Simulation summary

MgSiSbAs (I2_12_12_1) was studied in r2SCAN, where its volume equals 27 Å3/atom.

GdNiMg4Ge2 (R-3m) was studied in PBEsol, where its density equals 4.463 g/cm3, its average nearest-neighbor distance ⟨dNN⟩ equals 2.709 Å, its unit-cell edge length a equals 4.377 Å, its unit-cell parameter c equals 30.85 Å and its average distance from the Mg site to its first coordination shell equals 2.853 Å.